MnSnSe₄ (space group P2/m, #10), atomically thin sheet, 3-layer slab
functional: r2SCAN meta-GGA
remark: doubtful
work function Φ: 5.9 eV

Rh2B (space group Pnma), (010) surface, 5.7 Å film
functional: r2SCAN+D3(BJ)
work function Φ: 4.9 eV